Computed values

gas-phase dissociation Ir(CO)(PMe3) → Ir(PMe3) + CO by r2SCAN-D4//ωB97X-D3(BJ) (remark: not checked against measurements) => dissociation energy at 0 K 2.60 eV
the gas-phase dissociation InH(OH2) → In(OH2) + H by r2SCAN-D4//ωB97X-D3(BJ) (remark: not checked against measurements) => dissociation energy at 0 K 2.57 eV
splitting of a free SnCl2Br molecule into neutral SnCl2 and Br fragments by CCSD(T)//ωB97X-D3(BJ) (remark: not checked against measurements) => dissociation energy at 0 K 1.26 eV
the gas-phase dissociation c-C4H8 → C4H7 (SMILES [CH]1CCC1) + H, parent molecule: cyclobutane by CCSD(T)//ωB97X-D3(BJ) (remark: not checked against measurements) => dissociation energy at 0 K 4.22 eV
gas-phase dissociation AlH3(thf) → AlH3 + THF, thf: tetrahydrofuran by B2GP-PLYP-D3(BJ)//ωB97X-D3(BJ) (remark: not checked against measurements) => dissociation energy at 0 K 1.07 eV
the gas-phase dissociation CH2=NH → HCNH + H, parent molecule: methanimine by ωB97M-V//ωB97X-D3(BJ) (remark: not checked against measurements) => dissociation energy at 0 K 4.05 eV
splitting of a free PbCl2 molecule into neutral PbCl and Cl fragments by r2SCAN-D4//ωB97X-D3(BJ) (remark: not checked against measurements) => dissociation energy at 0 K 3.45 eV
splitting of a free MoO2ClBr molecule into neutral MoO2Br and Cl fragments by B2GP-PLYP-D3(BJ)//ωB97X-D3(BJ) (remark: not checked against measurements) => dissociation energy at 0 K 4.37 eV
the gas-phase dissociation Al(NEtMe)2 → Al(NEtMe) + NEtMe by PBE0-D3(BJ)//ωB97X-D3(BJ) (remark: not checked against measurements) => dissociation energy at 0 K 1.95 eV
splitting of a free TiCl(NH2)3 molecule into neutral Ti(NH2)3 and Cl fragments by B2GP-PLYP-D3(BJ)//ωB97X-D3(BJ) (remark: not checked against measurements) => dissociation energy at 0 K 4.63 eV
splitting of a free HfCl2(OH)2 molecule into neutral HfCl(OH)2 and Cl fragments by CCSD(T)//ωB97X-D3(BJ) (remark: not checked against measurements) => dissociation energy at 0 K 5.30 eV
the gas-phase dissociation GaEtCl2 → GaCl2 + C2H5 by PBE0-D3(BJ)//ωB97X-D3(BJ) (remark: not checked against measurements) => dissociation energy at 0 K 2.91 eV
gas-phase dissociation GaMe(OH2) → Ga(OH2) + CH3 by ωB97M-V//ωB97X-D3(BJ) (remark: not checked against measurements) => dissociation energy at 0 K 2.69 eV
loss of CO from Mo(CO)2(NH3) to give Mo(CO)(NH3) in the gas phase by B2GP-PLYP-D3(BJ)//ωB97X-D3(BJ) (remark: not checked against measurements; a ground state's spin is unsure) => dissociation energy at 0 K 2.45 eV
splitting of a free CH2BrI molecule into neutral CH2Br and I fragments by ωB97M-V//ωB97X-D3(BJ) (remark: not checked against measurements) => dissociation energy at 0 K 2.07 eV
the gas-phase dissociation GaMe(NMe2)2 → Ga(NMe2)2 + CH3 by B2GP-PLYP-D3(BJ)//ωB97X-D3(BJ) (remark: not checked against measurements) => dissociation energy at 0 K 3.23 eV
gas-phase dissociation MoOCl(NEtMe) → MoO(NEtMe) + Cl by B2GP-PLYP-D3(BJ)//ωB97X-D3(BJ) (remark: not checked against measurements; a ground state's spin is unsure) => dissociation energy at 0 K 4.49 eV
the gas-phase dissociation InF3(NCMe) → InF3 + MeCN, NCMe: acetonitrile by B2GP-PLYP-D3(BJ)//ωB97X-D3(BJ) (remark: not checked against measurements) => dissociation energy at 0 K 1.18 eV
gas-phase dissociation GaHMe → GaH + CH3 by B2GP-PLYP-D3(BJ)//ωB97X-D3(BJ) (remark: not checked against measurements) => dissociation energy at 0 K 1.46 eV
the gas-phase dissociation SiBr(NMe2) → SiBr + NMe2 by r2SCAN-D4//ωB97X-D3(BJ) (remark: not checked against measurements) => dissociation energy at 0 K 3.75 eV
the gas-phase dissociation GeCl4(py) → GeCl4 + pyridine, py: pyridine by ωB97M-V//ωB97X-D3(BJ) (remark: not checked against measurements) => dissociation energy at 0 K 0.15 eV
gas-phase dissociation EtOH → CH2CH2OH + H, parent molecule: ethanol by PBE0-D3(BJ)//ωB97X-D3(BJ) (remark: not checked against measurements) => dissociation energy at 0 K 4.16 eV
loss of OH from WO(OH)2 to give WO(OH) in the gas phase by CCSD(T)//ωB97X-D3(BJ) (remark: not checked against measurements) => dissociation energy at 0 K 5.31 eV
splitting of a free W(O)H2 molecule into neutral WH2 and O fragments by r2SCAN-D4//ωB97X-D3(BJ) (remark: not checked against measurements) => dissociation energy at 0 K 7.66 eV
loss of C2H4 from LaCl3(C2H4) to give LaCl3 in the gas phase by r2SCAN-D4//ωB97X-D3(BJ) (remark: not checked against measurements) => dissociation energy at 0 K 0.66 eV
splitting of a free SiCl(NH2)3 molecule into neutral Si(NH2)3 and Cl fragments by PBE0-D3(BJ)//ωB97X-D3(BJ) (remark: not checked against measurements) => dissociation energy at 0 K 4.99 eV
loss of OH from PdO(OH) to give PdO in the gas phase by CCSD(T)//ωB97X-D3(BJ) (remark: not checked against measurements) => dissociation energy at 0 K 2.86 eV
gas-phase dissociation n-C3F7I → C2F5 + CF2I, parent molecule: heptafluoro-1-iodopropane by r2SCAN-D4//ωB97X-D3(BJ) (remark: not checked against measurements) => dissociation energy at 0 K 3.32 eV
gas-phase dissociation Mo(NtBu)2(NH2) → Mo(NtBu)(NH2) + NtBu by r2SCAN-D4//ωB97X-D3(BJ) (remark: not checked against measurements) => dissociation energy at 0 K 4.71 eV
the gas-phase dissociation MoO2(Me-amd) → MoO(Me-amd) + O, Me-amd: N,N'-dimethylacetamidinato by r2SCAN-D4//ωB97X-D3(BJ) (remark: not checked against measurements) => dissociation energy at 0 K 7.06 eV
the gas-phase dissociation SnClI3 → SnI3 + Cl by PBE0-D3(BJ)//ωB97X-D3(BJ) (remark: not checked against measurements) => dissociation energy at 0 K 3.32 eV
splitting of a free GaClI2 molecule into neutral GaI2 and Cl fragments by PBE0-D3(BJ)//ωB97X-D3(BJ) (remark: not checked against measurements) => dissociation energy at 0 K 3.91 eV